triclinic RbPuSnBr6 (space group P1, No. 1) / r2SCAN+rVV10 shifted to the HSE06 gap / index of refraction at 589 nm approximately perpendicular to the bc-plane: 1.87 / refractive index at 589 nm nearly normal to the ab plane: 1.96 / refractive index n at 7° from [010] (λ = 589 nm): 1.96
Cu2TcI6 (space group R-3) / r2SCAN+rVV10 shifted to the HSE06 gap / ordinary refractive index at 589 nm: 2.66 / index of refraction for c-polarized light (589 nm): 2.82
monoclinic SiS2 (space group P21/c, No. 14) / r2SCAN+rVV10 shifted to the HSE06 gap / refractive index at 589 nm nearly normal to the ab plane: 2.13 / n(589 nm) at 3° from the a axis: 2.20 / nb(589 nm): 2.24
ZnB4O7 (space group Cmcm) / r2SCAN shifted to the HSE06 gap / refractive index na at 589 nm: 1.72 / nb(589 nm): 1.73 / index of refraction for c-polarized light (589 nm): 1.74
triclinic NbPCl10 (space group P-1, No. 2) / r2SCAN+rVV10 shifted to the HSE06 gap / refractive index n at 8° from [010] (λ = 589 nm): 2.05 / n(589 nm) at 25° from the a axis: 2.07 / refractive index at 589 nm at 18° to the c axis: 2.08
BaSe3 (space group P-421m) / r2SCAN+rVV10 shifted to the HSE06 gap / ordinary refractive index at 589 nm: 3.10 / index of refraction for c-polarized light (589 nm): 2.95
triclinic KNa2P3O9 (space group P-1, No. 2) / r2SCAN shifted to the HSE06 gap / refractive index at 589 nm at 39° to the c axis: 1.54 / n(589 nm) at 54° from the a axis: 1.54 / n(589 nm) at 38° from the a axis: 1.56
triclinic AlPS4 (space group P-1, No. 2) / r2SCAN+rVV10 shifted to the HSE06 gap / refractive index at 589 nm at 43° to the c axis: 2.21 / refractive index n at 47° from [010] (λ = 589 nm): 2.35 / n(589 nm) at 5° from the a axis: 2.56
monoclinic FrRbSnO3 (space group C2/c, No. 15) / r2SCAN shifted to the HSE06 gap / n(589 nm) at 3° from the a axis: 1.80 / nb(589 nm): 1.84 / refractive index at 589 nm nearly normal to the ab plane: 1.86
monoclinic Rb2PaCl4F2 (space group C2/m, No. 12) / r2SCAN+rVV10 shifted to the HSE06 gap / refractive index at 589 nm at 47° to the c axis: 1.59 / n(589 nm) at 37° from the a axis: 1.65 / nb(589 nm): 1.66
triclinic La2Ti3O9 (space group P-1, No. 2) / r2SCAN shifted to the HSE06 gap / refractive index n at 18° from [010] (λ = 589 nm): 2.10 / refractive index at 589 nm at 43° to the c axis: 2.17 / n(589 nm) at 28° from the a axis: 2.20
orthorhombic RbPbAuS2 (space group Cmme, No. 67) / r2SCAN shifted to the HSE06 gap + SOC / refractive index na at 589 nm: 3.00 / nb(589 nm): 2.92 / index of refraction for c-polarized light (589 nm): 2.90
RhRuTaO6 (space group P42nm) / r2SCAN shifted to the HSE06 gap / ordinary refractive index at 589 nm: 3.90 / index of refraction for c-polarized light (589 nm): 2.88
trigonal CsKNbCl6 (space group P-31c, No. 163) / r2SCAN+rVV10 shifted to the HSE06 gap / ordinary refractive index at 589 nm: 1.69 / index of refraction for c-polarized light (589 nm): 1.67
triclinic NaBeBO3 (space group P-1, No. 2) / r2SCAN shifted to the HSE06 gap / refractive index at 589 nm at 25° to the c axis: 1.52 / n(589 nm) at 30° from the a axis: 1.58 / refractive index n at 38° from [010] (λ = 589 nm): 1.58
orthorhombic Tb2TeSe2 (space group Immm, No. 71) / r2SCAN+rVV10 shifted to the HSE06 gap / refractive index na at 589 nm: 3.12 / nb(589 nm): 2.78 / index of refraction for c-polarized light (589 nm): 2.97
monoclinic Li2MgNpS4 (space group P2/m, No. 10) / r2SCAN shifted to the HSE06 gap / refractive index at 589 nm at 40° to the c axis: 2.37 / n(589 nm) at 21° from the a axis: 2.53 / nb(589 nm): 2.55
monoclinic Rb4U3O8(AsO4)2 (space group P21/m, No. 11) / r2SCAN shifted to the HSE06 gap + SOC / nb(589 nm): 1.81 / refractive index at 589 nm at 3° to the c axis: 1.84 / index of refraction at 589 nm approximately perpendicular to the bc-plane: 1.85
Na4Cr3VSe8 (space group R-3m) / r2SCAN shifted to the HSE06 gap / ordinary refractive index at 589 nm: 3.13 / index of refraction for c-polarized light (589 nm): 2.80
orthorhombic Cs3ScBi2 (space group Ibam, No. 72) / r2SCAN+rVV10 shifted to the HSE06 gap / refractive index na at 589 nm: 3.84 / nb(589 nm): 3.30 / index of refraction for c-polarized light (589 nm): 3.42
tetragonal CeOAt (space group P4/nmm, No. 129) / r2SCAN+rVV10 shifted to the HSE06 gap / ordinary refractive index at 589 nm: 2.13 / index of refraction for c-polarized light (589 nm): 2.04
monoclinic InCl5 (space group P2/m, No. 10) / r2SCAN+rVV10 shifted to the HSE06 gap / n(589 nm) at 18° from the a axis: 1.79 / nb(589 nm): 1.79 / refractive index at 589 nm at 14° to the c axis: 1.96
monoclinic C6H6N4O4 (space group Cc, No. 9) / r2SCAN+rVV10 shifted to the HSE06 gap / n(589 nm) at 27° from the a axis: 1.61 / refractive index at 589 nm at 60° to the c axis: 2.72 / nb(589 nm): 3.47
monoclinic C7H7BrO (space group P21, No. 4) / r2SCAN+rVV10 shifted to the HSE06 gap / nb(589 nm): 1.77 / refractive index na at 589 nm: 1.84 / n(589 nm, E ⊥ ab): 1.84